Computed values

Q: What does Boltzmann equation in r²SCAN+rVV10 give for GeRhTa (F-43m) (temperature: 300, grain: 20)?
A: The directionally averaged lattice thermal conductivity κL at 300 K from the r2SCAN phonon BTE is 30.16 W/m-K, the worst-direction phonon thermal conductivity kph at 300 K (Boltzmann transport, r2SCAN) is 30.16 W/m-K, the max/min LTC anisotropy at 300 K (DFT-r2SCAN + BTE) is 1.00, the average phonon linewidth-to-frequency ratio at 300 K from the Boltzmann transport equation with r2SCAN is 0.35 %, the coherence fraction κC/(κP + κC) at 300 K from r2SCAN BTE calculations is 0.55 % and the direction-averaged lattice thermal conductivity κL for 20 nm grains at 300 K from dispersion-corrected r2SCAN is 7.17 W/m-K.

Q: What does Boltzmann equation in r²SCAN give for cubic La2O3 (Ia-3) (temperature: 300)?
A: The directionally averaged lattice thermal conductivity κL at 300 K from the r2SCAN phonon BTE is 6.47 W/m-K, the lowest directional κL at 300 K (r2SCAN) is 6.50 W/m-K, the max/min LTC anisotropy at 300 K (DFT-r2SCAN + BTE) is 1.00, the average phonon linewidth-to-frequency ratio at 300 K from the Boltzmann transport equation with r2SCAN is 2.30 % and the coherence fraction κC/(κP + κC) at 300 K from r2SCAN BTE calculations is 12.00 %.

Q: What does Boltzmann equation in r²SCAN+rVV10 give for AlN3OSiW (P3m1) (temperature: 300)?
A: The directionally averaged lattice thermal conductivity κL at 300 K from the r2SCAN phonon BTE is 154.38 W/m-K, the worst-direction phonon thermal conductivity kph at 300 K (Boltzmann transport, r2SCAN) is 5.43 W/m-K, the max/min LTC anisotropy at 300 K (DFT-r2SCAN + BTE) is 42.12, the average phonon linewidth-to-frequency ratio at 300 K from the Boltzmann transport equation with r2SCAN is 0.23 % and the coherence fraction κC/(κP + κC) at 300 K from r2SCAN BTE calculations is 0.04 %.

Task: estimate the Boltzmann equation in r²SCAN result for AlO4Sb (I4_1md) (temperature: 300).
Answer: directionally averaged lattice thermal conductivity κL at 300 K from the r2SCAN phonon BTE 28.55 W/m-K, worst-direction phonon thermal conductivity kph at 300 K (Boltzmann transport, r2SCAN) 27.23 W/m-K, max/min LTC anisotropy at 300 K (DFT-r2SCAN + BTE) 1.15, average phonon linewidth-to-frequency ratio at 300 K from the Boltzmann transport equation with r2SCAN 0.74 % and coherence fraction κC/(κP + κC) at 300 K from r2SCAN BTE calculations 1.83 %